Calculated properties

compound & space group & system & theory & remark & result \\
\hline
Si2N2O & Cmc21 & Fe on Si's site, charge 0, spin 2, about C1 symmetry, nucleus: Si with 1 O at 1.62 Å and 3 N at 1.70 to 1.73 Å, 3.11 Å from the atom with the most spin & HSE & the isotropic part lacks core polarization & principal ²⁹Si hyperfine value (smallest in size) -3.69 MHz; principal ²⁹Si hyperfine value (middle in size) -4.20 MHz; principal ²⁹Si hyperfine value (largest in size) -6.10 MHz \\
a-InGaZnO (In:Ga:Zn = 2:2:1) & - & Zn atom (bonded to 4 O at 1.93 to 2.00 Å), defect-free, quenched sample 3 & HSE06 on r2SCAN geometries & such values missed their lab check; a learned potential made the glass & quadrupole coupling C_Q of ⁶⁷Zn 15.5 MHz \\
non-crystalline SiO$_2$ with 1 mol of OH per 6 mol of Si (simulation cell Si$_{36}$O$_{75}$H$_6$) & - & one CO2 molecule, at one cell's bottleneck, in a ring of 9 Si and 9 O atoms, centred 1.22 Å from the nearest atom of the undisturbed glass, closest contact C to O 2.44 Å & r2SCAN+rVV10 & the glass is a bond-switching model; a lower path may be missing & length of the hop over the barrier 3.0 Å; largest net move of an atom of the glass in the hop over the barrier 1.9 Å; barrier of that single hop from its shallower side (at coarser settings) 0.30 eV; barrier of that single hop from its deeper side (at coarser settings) 0.84 eV \\
a-InGaZnO (In:Ga:Zn = 2:1:3) & - & O atom (bonded to 2 In and 2 Zn at 1.94 to 2.25 Å), defect-free, quenched sample 1 & r²SCAN & such values missed their lab check; a learned potential made the glass & quadrupole coupling C_Q of ¹⁷O 2.66 MHz; field-gradient asymmetry η 0.65 \\
the reaction N(CH3)2* → CH3NCH2* + H* on Si-terminated MnP-type RhSi(011) (axes b < a < c) & - & - & harmonic transition-state theory on rev-vdW-DF2 & this method missed its lab check on barriers & log10 of the forward rate constant in s⁻¹ (200 °C) 4.8; log10 of the forward rate constant in s⁻¹ (300 °C) 6.1; log10 of the forward rate constant in s⁻¹ (400 °C) 7.0; log10 of the backward rate constant in s⁻¹ (300 °C, per site at unit coverages) 10.3 \\
beta-Si$_3$N$_4$ & - & phosphorus–oxygen complex ($\mathrm{P_{Si}}$–$\mathrm{O_{N}}$), charge +1, spin 1/2, on the N site with 3 Si at a mean 1.73 Å, about Cs symmetry, nucleus: O with 2 Si at 1.65 Å, part of the defect, 3.04 Å from the atom with the most spin & DD-PBE0 on HSE06 geometries & this charge is never the stable one & isotropic ¹⁷O hyperfine coupling a 0.56 MHz; axial ¹⁷O hyperfine coupling b (A∥ = a + 2b) -0.13 MHz; quadrupole coupling eQVzz/h of ¹⁷O -5.52 MHz; net spin on the atom (in its Voronoi cell) -0.001 electrons \\
P21/c ZrO$_2$ with 6.25% of the cations replaced by Al and 6.25% by Ta & - & stress-free, one quasi-random Zr28Al2Ta2O64 cell & GGA-PBEsol & - & mean static permittivity (at fixed strain) 20.8; lowest principal static permittivity (at fixed strain) 17.2; middle principal static permittivity (at fixed strain) 21.7; highest principal static permittivity (at fixed strain) 23.5 \\
gaseous WO2(NEtMe)2 & - & name: bis(ethylmethylamido)dioxotungsten & ωB97M-V//ωB97X-D3(BJ) & not checked against measurements & vertical ionization energy 8.32 eV; adiabatic ionization energy 8.05 eV; adiabatic electron affinity 0.62 eV; anion vertical detachment energy 1.66 eV \\
Rh(C$_2$H$_4$)F$_5$(a) → RhF$_5$(a) + C$_2$H$_4$(a), RhAl(110), Al/Rh termination & - & - & harmonic transition-state theory on optB88-vdW//rev-vdW-DF2 & the same calculation in rev-vdW-DF2 missed its lab check on barriers; only an estimate, as no saddle converged; further bonds break past the saddle & log10 of the forward rate constant in s⁻¹ (200 °C) 3.3; log10 of the forward rate constant in s⁻¹ (300 °C) 5.2; log10 of the forward rate constant in s⁻¹ (400 °C) 6.6; log10 of the backward rate constant in s⁻¹ (300 °C, per site at unit coverages) -6.5 \\
gaseous GaMe2(OEt) & - & name: ethoxodimethylgallium & ωB97M-V//ωB97X-D3(BJ) & not checked against measurements & vertical ionization energy 9.59 eV; adiabatic ionization energy 8.66 eV \\
hydroxylated (0001) surface of wurtzite ZnO with 5.6 bridging OH groups per nm² & - & reaction O-H* + Hf(NMe2)4 → O-Hf(NMe2)3* + HNMe2 (Hf(NMe2)4 = tetrakis(dimethylamido)hafnium), 1.08 nm² cell & r2SCAN+rVV10 & the polar slab has an unscreened field & length of the new Hf-O bond in the product 1.88 Å \\
gaseous IF4⁻ & - & singlet, anion of: iodine tetrafluoride & ωB97X-D3(BJ) & - & I-F distance (center to ligand) 2.017 Å; smallest F-I-F angle 90 degrees; largest F-I-F angle 180 degrees \\
slab model of the orthorhombic Pbcn HfO$_2$ (100) surface (free-standing, 5 cation layers) & - & indexed on a 4.9 × 5.7 × 5.2 Å cell, bare & r2SCAN+rVV10 & not checked against measurements & spacing between cation layers 1 and 2 (counted from the surface, mean of both faces) 2.434 Å; spacing between cation layers 2 and 3 (counted from the surface, mean of both faces) 2.453 Å \\
NO adsorbed on the Mo/N-terminated (001) surface of β-Mo$_2$N & - & - & rev-vdW-DF2 & - & zero-point energy change on adsorption 0.06 eV; net Bader charge on the adsorbate -1.28 e; work function change on adsorption (one adsorbate per 1.08 nm²) 0.27 eV; highest harmonic wavenumber of the adsorbate 791 cm-1 \\
a single Ag adatom on Pt(111) & - & - & transition-state theory on PBEsol with r2SCAN+rVV10's prefactor & the same calculation in r2SCAN+rVV10 missed its lab check on barriers; only a scale, as the barrier is under 3 kT & rate per path of hopping in the easiest direction (250 °C) 8.3e+10 s⁻¹; rate per path of hopping in the easiest direction (400 °C) 1.6e+11 s⁻¹ \\
surface reaction TiBr$_3$(a) → TiBr$_2$(a) + Br(a) on the Si termination of TiSi(210) (unit cell axes b < c < a) & - & - & harmonic transition-state theory on RPBE//rev-vdW-DF2 & - & log10 of the forward rate constant in s⁻¹ (200 °C) 6.9; log10 of the forward rate constant in s⁻¹ (300 °C) 7.9; log10 of the forward rate constant in s⁻¹ (400 °C) 8.6; log10 of the backward rate constant in s⁻¹ (300 °C, per site at unit coverages) 10.1 \\